First-principles data

RuCoNiGe6 in C2/m | MACE-MPA-0 (machine-learned potential) | formation energy: -0.2 eV/atom
Fe8Ni8Ga6Si7 in Fm-3m | GGA-PBE | formation energy: -0.3 eV/atom
AsNbSe4 in Cmmm | GGA-PBE | formation energy: -0.3 eV/atom
SiO2 in P6222 | GGA-PBEsol (remark: doubtful: it includes the strain energy of another functional's geometry) | formation energy: -2.8 eV/atom; vs expt.: SiO2 (alpha quartz, P3121): formation enthalpy = -910.94 kJ/mol, or -3.1471 eV/atom
MgMn3Se4 in P-4m2 | GGA-PBEsol | formation energy: -0.5 eV/atom
CdI2 in R-3m | LDA (remark: doubtful: it includes the strain energy of another functional's geometry) | formation energy: -0.9 eV/atom; vs expt.: CdI2 (phase not stated): formation enthalpy = -48.6 kcal/mol (298 K)
Ge3SeTe2 in C2/m | r²SCAN | formation energy: 0.0 eV/atom
Hf2Zr2CN2 in R3m | rSCAN (remark: doubtful: it includes the strain energy of another functional's geometry) | formation energy: -1.4 eV/atom